Simulation summary

Formula  Symmetry  System  Method  Energy of formation [eV per atom]  experimental value
rhombohedral Cs₂RbBiF₆  R3, #146  -  r²SCAN  -2.8  -
tetragonal Na₂ZnCl₄ (sodium tetrachlorozincate)  I4̄2m, #121  -  r²SCAN+rVV10  -1.8  -
orthorhombic K₂CaMgP₂  Ibam, #72  -  r²SCAN  -0.9  -
triclinic LiH₂PO₄ (lithium phosphate monobasic)  P1, #1  -  r²SCAN+D4  -1.9  LiH2PO4 (Pna21): formation enthalpy = -2.0555 eV/atom (298 K)
NaBeAs  F-43m  -  HSEsol  -0.2  -
orthorhombic TiSI  Pmmn, #59  -  r²SCAN+rVV10  -1.3  -
tetragonal Li₂Mn₃Te₄  I4̄2m, #121  -  r²SCAN+rVV10  -0.7  -
Ca2VO4  Cmce  no spin  r²SCAN  -3.0  -
La3MgAlS7  P63  no spin  HSE  -2.1  -
trigonal Th₂NCl₂  P3̄m1, #164  -  r²SCAN+rVV10  -2.0  -
monoclinic Ta₂TcSe₆  Cm, #8  -  r²SCAN+rVV10  -0.9  -
monoclinic CoMoCl₆  C2, #5  -  r²SCAN+U  -1.1  -